Computed values

V_O filled by one H in amorphous In-Hf-O, In:Hf = 5:1 by HISS (remark: a learned potential made the glass; not checked against measurements) → standard deviation over sites of the reaction energy per H for filling the vacancy from H2 gas, charge state 0 empty and +1 filled, Fermi level at the CBM 0.44 eV, standard deviation over sites of the reaction energy per H for filling the vacancy from H2 gas, charge state +2 empty and +1 filled, Fermi level at the CBM 0.61 eV